First-principles data

| compound | symmetry | case | functional | remark | result |
|---|---|---|---|---|---|
| pristine NiAl(110) | - | surface Al atom (bonded to 6 Ni and 2 Al, and to N of the adsorbate; 0.3 Å above the adsorbate-free surface's top heavy atom) beside intact adsorbed HNEt2, surface coverage 1.08 nm⁻² | r2SCAN ΔSCF on r2SCAN+rVV10 geometries | its lab check passed, but had no case like this; its calibration, in a metal, may not carry over | BE(Al 2p3/2) relative to the Fermi edge with single-line experimental calibration 72.72 eV |
| isolated neutral Lu–Ir atom pair | - | lowest electronic state found, relative to the separated-atom limit | scalar-relativistic LDA | not checked against measurements | interatomic potential at 0.45 Å 7230.7 eV; interatomic potential at 0.5 Å 5079.9 eV; interatomic potential at 0.6 Å 2568.4 eV; interatomic potential at 0.7 Å 1381.4 eV; interatomic potential at 0.8 Å 776.7 eV; interatomic potential at 0.9 Å 446.8 eV |
| reversible dissociation of C2H5NO2(aq) to C2H4NO2⁻(aq) and H⁺(aq) | - | ligand, in any protonation state: glycinate | ωB97M-V/SMD//B3LYP-D4 with 12 explicit outer waters | the method's mean absolute error on like measurements is 1.1 log units | negative base-10 logarithm of the acid dissociation constant at 25 °C 8.6; standard Gibbs free energy of reaction at 25 °C 49.0 kJ mol⁻¹ |
| H2S adsorbate on the clean (110) surface of niobium | - | molecular adsorbate, areal density 0.81 nm⁻² | vdW-DF2 | at best metastable, as a reacted form is lower in r2SCAN+rVV10 | d_min(S_ads-Nb_surf) 2.65 Å |
| the reaction NH3* → NH2* + H* on Ru(0001) precovered with 1.3 dmpd per nm² | - | 1.59 nm² cell, dmpd: 2,4-dimethylpentadienyl | rev-vdW-DF2 | this method missed its lab check on clean surfaces' barriers | intrinsic activation energy of the surface step, from the adsorbed reactant 1.09 eV; reverse activation energy relative to the separately adsorbed products 1.41 eV |
| freestanding ZrO2 membrane with (-101) faces and 8 cation layers, derived from the monoclinic P21/c polymorph | - | 2×1 in-plane supercell, unpassivated | LDA on r2SCAN+rVV10 geometries | not checked against measurements | surface energy (mean of both faces) 1.52 J m⁻²; energy above the bulk monoclinic (P21/c) polymorph 418.7 meV per cation; absolute electrostatic potential energy difference between the vacuum regions on either side of the slab 0.00 eV |
| TiO2(001) (anatase, hydroxylated, terminal OH at 4.7 nm⁻²) | - | Mo atom (in F5Mo; bonded to 5 F, and to O of the surface) of reacted MoF6 (split into F5MoO (with O from the slab, on Ti) and F (on Ti)), surface coverage 0.78 nm⁻² | HSE06 ΔSCF on r2SCAN+rVV10 geometries | its lab check passed, but had no case like this; the real surface's full reconstruction is left out; its calibration, in a metal, may not carry over; other products may be lower; less sure, as electrons probably drifted into a level that the hole pulls down; functionals disagree widely; less sure for a transition metal in a compound | Mo 3d5/2 XPS peak position on a binding-energy scale zeroed at the adsorbate-free surface's vacuum level and calibrated with one measured line 241.25 eV |
| 3 ML film of MoS2 with layer sequence (AbA)(BcB)(CaC) | - | planes listed from the bottom, A/B/C for anions, vertical displacement field given as D/ε0, positive values point upward, atomic coordinates frozen | DFT (LDA) | not checked against measurements | slope of the potential step versus applied field (out-of-plane electronic polarizability per unit area divided by ε_0) 15.61 Å |
| surface-bound AlBrCl2 on aluminum-terminated Al3Ti(110) | - | - | RPBE//rev-vdW-DF2 | the same calculation in rev-vdW-DF2 missed its lab check | ΔE_ads (negative for stable adsorption) -1.23 eV; ΔE_form (ref. Al(s), HBr(g), HCl(g), H2(g)) -4.13 eV |
| amorphous InGaZnO4 | - | O atom (bonded to 3 In and 1 Ga; to 2 In and 1 Ga without the defect; 3.85 Å from the defect) at interstitial H (charge +1; as a hydroxyl; nearest metals In at 2.4 Å, In at 2.7 Å, Zn at 2.8 Å, Ga at 2.8 Å and In at 2.9 Å) | DFT-r2SCAN | not checked against measurements; a learned potential made the glass; without the cell's charged background, about 0.2 eV higher per unit of positive charge; with the core hole its sign may differ | O 1s binding energy shift without final-state effects, relative to the O average in the defect-free film -0.03 eV; initial-state O 1s core-level binding energy shift relative to the same atom in the defect-free structure 0.14 eV |
| MoCl4 adsorbed on Mo(110) precovered with 8.0 Cl per nm² | - | 1.12 nm² cell | RPBE//rev-vdW-DF2 | the same calculation in rev-vdW-DF2 missed its lab check on clean surfaces; the layer rearranges into a higher form than its reference, and a lower one may exist; an adsorbed state may be short-lived; it may split as it lands | adsorption energy difference from the bare surface (positive if weaker) 5.97 eV |
| amorphous 4:1:1 indium-gallium-zinc oxide | - | O atom (bonded to 3 In and 1 Ga; 2.48 Å from the defect) at an O vacancy holding two H (charge +2; as one H on metal and a hydroxyl; the missing O was bonded to 4 In; nearest metals In at 2.1 Å, In at 2.2 Å, In at 2.3 Å, In at 2.7 Å and In at 3.6 Å) | HSE06 on r2SCAN geometries | such values missed their lab check; a learned potential made the glass; includes a lasting rearrangement of the glass | ¹⁷O quadrupolar coupling constant C_Q -1.73 MHz |
| diamond cubic Si | - | V_Si-H_i complex, charge +1, C3v symmetry, local vibrational mode: the highest of 2, mainly a stretch of Si-H | HSE06 at r2SCAN's lattice | - | ω_harm (64-site cell, 1 k-point) 2155 1/cm |
| clean Cu(111) surface | - | reaction HfCp(NMe2)3 → C11H22HfN3* + H* (by C-H scission; HfCp(NMe2)3 = (cyclopentadienyl)tris(dimethylamido)hafnium) at a full inhibitor layer of pivalic acid (bound by tBuCOOH → C5H9O2* + ½ H2; 3.4 per nm²), less one molecule per cell,, 1.48 nm² surface unit cell | r2SCAN+rVV10 | an unconfirmed saddle; the inhibitors move aside, over an unknown barrier | C–H distance of the forming or breaking bond in the activated complex 1.71 Å; H–Cu distance of the forming or breaking bond in the activated complex 1.55 Å; C–Cu distance of the forming or breaking bond in the activated complex 1.99 Å |
| otherwise H-covered 4H-SiC(0001) | - | reaction SiH4(g) → SiH3* + H* (dissociative adsorption) at two neighbouring top atoms (bare Si and bare Si), 0.98 nm² cell | r2SCAN+rVV10 | - | bond distance of the new Si-Si bond in the product state 2.39 Å; H–Si distance for the bond formed in the reaction, in the product 1.49 Å |
| β-Si3N4 | - | Ga_Si, charge 0, spin 1/2, about Cs symmetry, nucleus: N with 3 Si at 1.74 to 1.76 Å, 2.82 Å from the atom with the most spin, mean of 2 alike | r2SCAN on HSE06 geometries | in a test radical the isotropic part was over 25% off the all-electron value | isotropic hyperfine parameter A_iso of ¹⁴N 8.86 MHz; ¹⁴N anisotropic hyperfine constant b (A∥ = a + 2b) 6.14 MHz |
| bare NiSi(010), in the setting Pnma, whose b is the shortest axis | - | surface Si atom (bonded to 4 Ni and Si, and to Cl of the adsorbate; 0.1 Å above the adsorbate-free surface's top heavy atom; one of 2 alike) beside reacted SOCl2 (split into OS (on Ni and Si) and 2 × Cl (on Si)), coverage 0.89 per nm² | r2SCAN+rVV10 | the thin slab distorts; the surface is metastable, as it has a lower form; other products may be lower | distance from Si to its nearest bonded Ni neighbour 2.26 Å; longest Si-Ni bond distance 2.42 Å; silicon–silicon bond length 2.46 Å; Si(surface)-Cl(adsorbate) bond distance 2.09 Å |
| gaseous Si(CH2Ph)F3⁻ | - | doublet, anion of: (benzyl)trifluorosilane | ωB97X-D3(BJ) | the ion is at best metastable | Hirshfeld atomic charge of Si 0.24 e; Hirshfeld charge on the benzyl ligand -0.40 e; min. signed Hirshfeld charge on one F atom -0.31 e; most positive stockholder (Hirshfeld) charge of any F atom -0.27 e; unpaired spin population on silicon from Hirshfeld analysis 0.59; Hirshfeld spin population on the benzyl ligand 0.27 |
| dissociation of adsorbed CF3C(O)CC(CF3)O into adsorbed CF2C(O)CC(CF3)O and F on Ir(211) | - | - | RPBE//rev-vdW-DF2 | not checked against measurements | reaction energy at infinite separation of the adsorbed species -0.15 eV |
| α-cristobalite SiO2(101) slab with single (Q3) silanols at a coverage of 4.9 nm⁻² | - | O atom (in Cl3H2HfO3Si; bonded to Si and Hf) of the adsorbed product of the step Hf-O-H* + SiCl4 → Hf-O-SiCl3* + HCl (earlier: HfCl4 binds at O-H and loses Cl as HCl, then H2O replaces the grafted group's Cl with OH, releasing HCl (three times)), surface coverage 0.61 nm⁻² | r2SCAN+rVV10 | the product may have lower forms | O-Si bond distance 1.60 Å; O-Hf bond distance 1.97 Å; vertical position with respect to the top non-H surface atom prior to adsorption 2.5 Å |
| isolated neutral As–Ru atom pair | - | b = 0 trajectory on the lowest electronic state found, as a function of relative translational energy | scalar-relativistic MP2 | not checked against measurements; far from CCSD(T), as second order isn't enough | classical turning point at 10 eV 1.510 Å |
| intermetallic Ca3Au4 | R-3, No. 148 | crystal structure from r2SCAN | HSE06 + Boltzmann transport with a constant mean free path | the same calculation in r2SCAN missed its lab check | ordinary low-field Hall coefficient RH for B ∥ a at 295 K (negative for electrons) -1.04 ×10⁻¹⁰ m³/C; ordinary Hall coefficient R0 in the low-field limit (T = 295 K, H ∥ c, negative for electrons) -3.43 ×10⁻¹⁰ m³/C; orientation-averaged normal Hall coefficient at 295 K (low field, negative for n-type conduction) -1.83 ×10⁻¹⁰ m³/C |
| wurtzite-structure GaN containing 12.5 at.% lithium and 12.5 at.% niobium relative to total cations | - | unstressed, one Ga36Li6Nb6N48 SQS, uniform polarity inversion across the flat-layer hexagonal state | HSE06 on r2SCAN+rVV10 geometries | - | computed bandgap energy (at the transition state) 1.00 eV |
| w-AlN | - | As_N, charge +2, spin 1, about Cs symmetry, nucleus: Al with 3 N at 1.83 to 1.85 Å and 1 As at 2.37 Å, 2.37 Å from the atom with the most spin, mean of 2 alike | DFT-HSE06 | the isotropic part lacks core polarization | aluminum-27 A-tensor principal value closest to zero 1.25 MHz; principal ²⁷Al hyperfine coupling of second-largest magnitude -14.2 MHz; principal ²⁷Al hyperfine coupling of largest magnitude -14.5 MHz |
| diamond (C) | - | Cl_C, most favourable atomic arrangement for each defect charge | DFT-HSE06 | - | lowest principal elastic dipole moment at charge -1 and EF = Ev (positive sign: defect expands the lattice) 21.1 eV; middle principal elastic dipole moment at charge -1, Fermi level at VBM (sign convention: positive expands the crystal) 23.2 eV; maximum eigenvalue of the elastic dipole tensor Pij for q = -1 and EF = E_VBM (positive = expansive) 62.5 eV |
| B at the Σ3 (111)[1-10] symmetric tilt grain boundary in bcc W | - | at interstitial sites, 2.87 atoms nm⁻² of solute | PBEsol + Landauer transport | the same calculation in r2SCAN missed its lab check on pure metals' clean boundaries; may not be converged | added area-specific resistance vs. the undoped boundary -0.1 fΩ m²; areal resistance 1.31 fΩ m²; mean reflection coefficient for electrons 54.9 %; area-normalized Landauer conductance 0.4192 ×10¹⁵ S/m² |
| a Se vacancy near the interface of h-BN on monolayer WSe2 | - | 1.6 Å into the monolayer WSe2 from interface 2, at a site bonded to 3 W, Fermi level at the VBM of monolayer WSe2, against trigonal Se | HISS | one site in one model; includes a wider rearrangement of the stack; not converged with the cell's size; not checked against measurements | E_f (q = -2) 6.48 eV |
| homogeneous gas-phase protolytic reaction between BBr3 and HCOOH producing BBr2OCHO and HBr | - | - | CCSD(T)//ωB97X-D3(BJ) | - | ΔHr(T = 298 K) -25.2 kJ mol⁻¹ |
| amorphous HfO2 with 6.7 OH per nm² | - | H2O adsorbed on a full inhibitor layer of pyrrole (bound by pyrrole + OH* → C4H4N* + H2O; 3.3 per nm²), 1.19 nm² cell | HSE06-D3(BJ)//r2SCAN+rVV10 | r2SCAN+rVV10 missed its lab check on layers' densities and losses; one patch of a glass that a learned potential made | molecular adsorption energy (negative if bound) -0.99 eV |
| gas-phase dissociation Ga(acac)2⁺ → Ga(acac) + acac⁺ (rearranged) | - | acac: acetylacetonato | ωB97M-V//ωB97X-D3(BJ) | not checked against measurements | energy change on dissociation at 0 K 5.59 eV |
| O vacancy decorated with 2 H atoms near the amorphous HfO2/amorphous InGaZn4O7 interface | - | at a depth of 2.7 Å in amorphous InGaZn4O7 from interface 1 | DFT-r2SCAN | one site in one model; includes a wider rearrangement of the stack; a lower structure may be missing; the passivant doesn't stay bonded at the defect; not checked against measurements | dissociation energy into 2 separate interstitial H atoms 5.8 Å into amorphous InGaZn4O7 (positive if bound), Fermi level at the valence band maximum of amorphous InGaZn4O7 1.08 eV; binding energy relative to 2 separated H interstitials 5.8 Å deep in amorphous InGaZn4O7 (positive for binding), with the Fermi level at the a-InGaZn4O7 CBM 1.08 eV |
| gas-phase dissociative electron attachment e⁻ + NbCl4(SMe) → NbCl4 + SMe⁻ | - | - | PBE0-D3(BJ)//ωB97X-D3(BJ) | not checked against measurements | 0 K thermochemical threshold energy 0.37 eV |